First-principles data

With r2SCAN, we obtain for Cs₂CuO₂ in Immm, #71 a calculated min. direct gap of 1.24 eV.

With rev-vdW-DF2, we obtain for SbS₂ClF₆ in P1, #1 a ρ of 2.95 g/cm³.

Calculations on AgBiOCl₂ in P2₁/m, #11 with r2SCAN+rVV10 yield a calculated min. direct gap of 2.43 eV.

With HSEsol, we obtain for Zn₄AsPI₂ in I4̄, #82 a ΔH_f of -0.42 eV/atom.

With r2SCAN, we obtain for NaIO₄ in Pnc2, #30 a ΔH_f of -0.67 eV/atom. As measured, NaIO4 (I41/a) has a formation enthalpy of -429.3 kJ/mol (298.15 K).

With HSE06, we obtain for AsCl₃ in P2₁2₁2₁, #19 a calculated bandgap of 4.95 eV.

With r2SCAN, we obtain for EuIr₄Ge₂ in Cmmm, #65 a ρ of 15.00 g/cm³, a decomposition energy (negative if stable) of 123 meV/atom, a crystal binding energy relative to isolated atoms of 5.92 eV/atom and a Fermi-level density of states of 0.76 per eV per atom.

Calculations on RbGaSb₂ in Cc, #9 with G0W0 from r2SCAN (with r2SCAN's spin-orbit coupling added) yield a calculated spin-orbit-corrected G0W0 minimum direct gap of 1.85 eV and a calculated offset of the smallest direct gap above the band gap in G0W0 with SOC of 0.08 eV.

With r2SCAN+rVV10, we obtain for CsBaAsP₆ in P2₁/m, #11 a ρ of 3.16 g/cm³, a decomposition energy (negative if stable) of 46 meV/atom and a crystal binding energy relative to isolated atoms of 3.58 eV/atom.

Calculations on PbHfS₃ in Pnma, #62 with HSE06 yield a calculated min. direct gap of 2.04 eV.

Calculations on Ga3IrSe3 in Cm with LAK yield a calculated E_g,dir − E_g (LAK) of 0.29 eV.

With r2SCAN+rVV10, we obtain for HfBeZn in P63/mmc a ΔH_f of -0.22 eV/atom.